First-principles data

amorphous SiC:H with a hydrogen content of 42 at.% (simulation cell Si40C44H60), one CO2 molecule, site of lowest insertion energy in one supercell, nearest atom of the unperturbed glass 2.15 Å from its center, tightest contact O–H 2.11 Å by PBE0-D3(BJ) on r2SCAN+rVV10 geometries (remark: not checked against measurements; the glass is a bond-switching model; for the intact gas, which may also react with the glass) => binding energy of the dissolved species in the host (free gas as zero, negative if bound) 0.13 eV
interstitial Mg in amorphous Ta50Si20N30, optimized from starting points in the largest free-volume pockets, avg. over sites by RPBE on r2SCAN geometries (remark: not checked against measurements; a learned potential made the glass) => solution energy relative to bulk Mg 0.88 eV
amorphous Al2SiO5, one H2O molecule, at one cell's lowest site, centred 2.09 Å from the nearest atom of the undisturbed glass, closest contact H to O 1.47 Å by r2SCAN on r2SCAN+rVV10 geometries (remark: not checked against measurements; a learned potential made the glass; bonds of the glass change; for the intact gas, which may also react with the glass) => binding energy of the dissolved species in the host (free gas as zero, negative if bound) -0.80 eV
interstitial Mo in amorphous TiO2, charge state q = +3, electron chemical potential at midgap, average over the cells' most stable sites by r2SCAN+rVV10 on r2SCAN geometries (remark: not checked against measurements; a learned potential made the glass) => solution energy relative to bulk Mo -3.08 eV, solution energy referenced to the isolated Mo atom -9.06 eV
single Ru interstitial in amorphous SiO2 containing one OH group for every six Si atoms, charge state q = +1, electron chemical potential at midgap, average over the cells' most stable sites by PBEsol on r2SCAN geometries (remark: not checked against measurements; the glass is a bond-switching model; this method may prefer other sites) => solution energy relative to bulk Ru 5.02 eV, solution energy referenced to the isolated Ru atom -2.75 eV
hydrogenated amorphous silicon carbonitride (SiCN:H) with 21% H (modelled as Si46N32C26H28), one H2O molecule, at one cell's lowest site, centred 2.02 Å from the nearest atom of the undisturbed glass, closest contact H to H 1.67 Å by PBE0-D3(BJ) on r2SCAN+rVV10 geometries (remark: not checked against measurements; the glass is a bond-switching model; bonds of the glass change; for the intact gas, which may also react with the glass) => binding energy of the dissolved species in the host (free gas as zero, negative if bound) -1.22 eV
molybdenum hemicarbide in Pbcn, substitutional aluminum on the carbon site by DFT (r2SCAN) (remark: not checked against measurements) => dissolution energy of Al with bulk Al and diamond as reference states 4.83 eV
platinum in Fm-3m, interstitial boron, energetically favored site, boron surrounded by 6 Pt, supplied by B2H6 decomposition giving off H2 by r2SCAN+rVV10 on rescaled r2SCAN geometries (remark: the same calculation in r2SCAN missed its lab check on heats of solution; run without spin, though r2SCAN would give the crystal moments) => solution energy E_sol excluding zero-point energy -0.24 eV, energy of dissolution (r2SCAN ZPVE included) -0.57 eV
RuTi in Pm-3m, substitutional copper on the titanium site, rich limits from the elemental reference phases or the onset of spontaneous vacancy formation, neglecting secondary compound phases by DFT (r2SCAN) (remark: not checked against measurements; may not be converged with the cell's size) => dissolution energy of Cu from bulk Cu (Ru-rich) 0.31 eV, dissolution energy of Cu from bulk Cu (Ti-rich) 2.01 eV
an extra Na atom in amorphous SrTiO3, charge +1, Fermi level at mid-gap, mean over cells' lowest sites by HSE06 on r2SCAN geometries (remark: not checked against measurements; a learned potential made the glass) => solution energy referenced to the isolated Na atom -2.77 eV
fluorosilicate glass (SiOF) with 7% F (modelled as Si36F8O68), one Cl2 molecule, at one cell's lowest site, centred 2.72 Å from the nearest atom of the undisturbed glass, closest contact Cl to O 2.97 Å by rev-vdW-DF2 on r2SCAN+rVV10 geometries (remark: not checked against measurements; the glass is a bond-switching model) => binding energy of the dissolved species in the host (free gas as zero, negative if bound) -0.44 eV
ruthenium monoaluminide in Pm-3m, substitutional tin on the aluminum site, rich limits from the elemental reference phases or the onset of spontaneous vacancy formation, neglecting secondary compound phases by DFT (r2SCAN) (remark: not checked against measurements) => dissolution energy of Sn from bulk Sn (Ru-rich) -0.19 eV, dissolution energy of Sn from bulk Sn (Al-rich) 1.23 eV
vanadium aluminium carbide in P6_3/mmc, substitutional cobalt on the vanadium site by PBEsol on r2SCAN geometries (remark: not checked against measurements) => dissolution energy of Co with elemental bulk Co and V as reference states 1.53 eV
titanium disilicide in Fddd, interstitial silver by PBEsol on r2SCAN geometries (remark: not checked against measurements) => solution energy of Ag relative to bulk Ag 4.27 eV
an extra Na atom in organosilicate glass (SiCOH) with one methyl group to each Si, charge +1, Fermi level at mid-gap, mean over cells' lowest sites by PBEsol on r2SCAN geometries (remark: not checked against measurements; the glass is a bond-switching model) => solution energy relative to bulk Na -1.02 eV, solution energy referenced to the isolated Na atom -2.17 eV
cobalt disilicide in Fm-3m, interstitial ruthenium by RPBE on r2SCAN geometries (remark: not checked against measurements) => solution energy of Ru relative to bulk Ru -0.41 eV